CaZn7O8 (space group P3m1), (11-20) surface, ending in O over Zn4O2, from the bulk band edges by HSE06 -> E_vac − E_CBM 4.4 eV